GdInO2 (C2/m) was studied in DFT (r2SCAN), where its E_form equals -2.65 eV atom⁻¹.
tetragonal CuPdNi (I4mm) (double counting: fixed, bands: r2scan, kelvin: 600) was studied in r²SCAN+DMFT at 600 K with a fixed double counting, paramagnetic, where its DMFT-calculated electronic gap of the paramagnet equals 0.0 eV.
tetragonal BaSi2As2 (P42mc) was studied in G₀W₀@r²SCAN, before the exciton, where its one-shot GW bandgap before subtracting the exciton binding energy equals 1.02 eV.
Within DFT (r2SCAN), a (010)-oriented monoclinic ZrCr2YO6 surface (P21) is found to have a surface energy σ of 1.00 J m⁻².
Within DFT (r2SCAN), orthorhombic InSrN (Cmcm) (spin polarisation off) is found to have a density of 5.96 g cm⁻³, an energy of cohesion of 3.63 eV atom⁻¹ and a Fermi-level density of states of 0.041 per eV per atom.
Within r²SCAN+rVV10, monoclinic AlGaMnTe3Se (P2) is found to have a bulk modulus B_0 of 35 GPa.
rhombohedral In3ScO3 (R-3) was studied in DFT (r2SCAN), where its cell volume per atom equals 19.6 A^3/atom.
Within DFT (r2SCAN), FrNiO2 (Cmce) is found to have a net spin moment of 0.00 μB per atom.
Within DFT (PBEsol), orthorhombic Pd2FeSe2 (Ibam) is found to have a bulk modulus B_0 of 134 GPa.
a (10-1)-oriented monoclinic V3BaO8 surface (P21/m) was studied in DFT (r2SCAN), where its surface energy σ equals 0.46 J m⁻².
tetragonal SnBiLaS5 (I4/mmm) was studied in r²SCAN+rVV10, where its net spin moment equals 0.00 μB per atom.
orthorhombic BeHg3S4 (Pmn21) was studied in r²SCAN+rVV10, where its cell volume per atom equals 22.1 A^3/atom.
orthorhombic SnSr3S5 (Pbcn) (spin polarisation off) was studied in DFT (r2SCAN), where its E_form equals -1.75 eV atom⁻¹.
Within DFT (r2SCAN), Ga2SiO3 (P1) is found to have a net spin moment of 0.00 μB per atom.
Within DFT (r2SCAN), ScZrN (R3m) is found to have an E_form of -1.39 eV atom⁻¹.
triclinic In3C2 (P-1) was studied in DFT (r2SCAN), where its cell volume per atom equals 20.4 A^3/atom.
Al2Sn3N4 (P3m1) was studied in r²SCAN+rVV10, where its ΔE vs. competing phases equals 58 meV/atom.
Within r²SCAN+rVV10, rhombohedral SnSc2SiSe6 (R3) is found to have a density of 4.64 g cm⁻³, a ΔE vs. competing phases of 98 meV/atom and an energy of cohesion of 4.43 eV atom⁻¹.
Within DFT (r2SCAN), tetragonal TiCrN (P4/nmm) is found to have a cell volume per atom of 10.7 A^3/atom.
Within r²SCAN+rVV10, Ag2BiGeO5 (P-1) is found to have a calculated minimum direct band gap of 0.35 eV.
Within DFT (r2SCAN), cubic Fe8Ti5Ge3 (Pm-3m) is found to have an E_form of -0.26 eV atom⁻¹.
orthorhombic Al2CuPN4 (Pmn21) was studied in derived from r²SCAN and from AFQMC on cohesion (with the RPA's size correction), where its volumetric cohesive energy from auxiliary-field quantum Monte Carlo equals 0.521 eV/Å³.
Within r²SCAN+rVV10, rhombohedral InRb7Ge8Te12 (R3) (spin polarisation off) is found to have a calculated minimum direct band gap of 1.66 eV.
monoclinic Zn2NiSr3Sb4 (P21/m) (spin polarisation off) was studied in DFT (r2SCAN), where its density equals 5.71 g cm⁻³, its energy of cohesion equals 3.07 eV atom⁻¹ and its Fermi-level density of states equals 0.277 per eV per atom.